{"compound": "Zr2ZnB2", "space_group": "P63/mmc", "method": "r2SCAN", "incompressibility [GPa]": 140}
{"compound": "MoO(PO4)", "space_group": "P4/n", "method": "r2SCAN+U", "incompressibility [GPa]": 54}
{"compound": "La2U3O12", "space_group": "P-3m1", "method": "r2SCAN", "incompressibility [GPa]": 170}
{"compound": "ScNiP", "space_group": "P-62m", "method": "r2SCAN", "incompressibility [GPa]": 151}
{"compound": "TlMn2CrO6", "space_group": "Cmcm", "method": "r2SCAN+rVV10", "incompressibility [GPa]": 73}
{"compound": "ReOs6", "space_group": "Pnma", "method": "r2SCAN", "incompressibility [GPa]": 426}
{"compound": "Pt2Sn3Bi3", "space_group": "R-3", "method": "r2SCAN", "incompressibility [GPa]": 78}
{"compound": "Na5AgBi2", "space_group": "I-42d", "method": "r2SCAN+rVV10", "incompressibility [GPa]": 24}
{"compound": "ZrCoInGa4", "space_group": "P4/mmm", "method": "r2SCAN", "incompressibility [GPa]": 112}
{"compound": "Ba2MnTaO6", "space_group": "I4/mmm", "method": "r2SCAN+U", "incompressibility [GPa]": 147}
{"compound": "Mn2Sn3", "space_group": "C2/m", "method": "r2SCAN", "incompressibility [GPa]": 54}
{"compound": "LiMnFeF6", "space_group": "P321", "method": "r2SCAN+U", "incompressibility [GPa]": 70}